First-principles data

Crystal; Space group; System; Theory; Remark; Result
U2O2Te; I4/mmm, tetragonal; neutral uranium-site vacancy (VU), 25-atom cell, from the pure elements; r2SCAN; doubtful: it includes the strain energy of another functional's geometry; defect formation energy 0.6 eV
AlMgZnSbO6; R3; -; HSE06; -; volume 10 Å³/atom
yttrium silver selenide (YAgSe2); P212121, orthorhombic; (001)-oriented surface, 20.4 Å film; PBEsol; -; electron affinity 4.8 eV
(010)-oriented ScBi2S4Cl surface; C2/m, monoclinic; 3.9 Å film; r2SCAN; -; surface energy 0.3 J/m2
intermetallic Pt3Ni7; C2/m, monoclinic; -; PBEsol; -; bulk modulus 242 GPa
manganese boride (MnB2); P6/mmm, hexagonal; gallium replacing boron (GaB), 1 in 16; r2SCAN; -; substitution energy 3.4 eV
Ba2CdH6; I4/mmm; In substituting for Cd, 1 in 5; AM05; -; "computed widest gap near the Fermi level 1.062 eV; computed gap between filled and empty levels 0.000 eV"
Mg2Ir3Sb; P-3m1; (10-10) surface, 11.5 Å film; HISS; -; density of states within about 0.2 eV of the Fermi level 0.271 states/eV per atom